Simulation summary

Compound & Symmetry & Method & Shear modulus μ [GPa] & Young modulus [GPa] & Poisson ratio & Density [g/cc] & Inverse volume compressibility [GPa] & Ranganathan–Ostoja-Starzewski anisotropy index \\
\hline
Sc4TiRu5 & P4/mmm & r2SCAN & 68.6 & 181 & 0.32 & 7.67 & 165 & 0.50 \\
Cs2Zn(N3)4 & Pca21 & r2SCAN & 5.6 & 14.6 & 0.31 & 3.01 & 11.6 & 2.0 \\